First-principles data

gaseous RhF2(OH), name: difluoro(hydroxo)rhodium
functional: ωB97M-V//ωB97X-D3(BJ)
Rh 4d contribution to the orbital occupied by the extra electron at the optimized anion geometry: 76 %
F 2p contribution to the orbital occupied by the extra electron at the optimized anion geometry: 11 %
Rh 5s contribution to the orbital occupied by the extra electron at the optimized anion geometry: 8 %
r_rms of the extra electron's orbital in the relaxed anion: 1.2 angstrom

gaseous Rh(acac)(C2H4)2, name: (acetylacetonato)bis(ethylene)rhodium
functional: ωB97M-V//ωB97X-D3(BJ)
Rh 4d contribution to the orbital occupied by the extra electron at the optimized anion geometry: 69 %
C 2p contribution to the orbital occupied by the extra electron at the optimized anion geometry: 12 %
O 2p contribution to the orbital occupied by the extra electron at the optimized anion geometry: 9 %
Rh 5s contribution to the orbital occupied by the extra electron at the optimized anion geometry: 5 %
r_rms of the extra electron's orbital in the relaxed anion: 1.5 angstrom

gaseous Rh(EtCp)2, name: bis(ethylcyclopentadienyl)rhodium
functional: ωB97M-V//ωB97X-D3(BJ)
remark: a ground state's spin is unsure
Rh 4d contribution to the orbital occupied by the extra electron at the optimized anion geometry: 52 %
C 2p contribution to the orbital occupied by the extra electron at the optimized anion geometry: 47 %
r_rms of the extra electron's orbital in the relaxed anion: 2.1 angstrom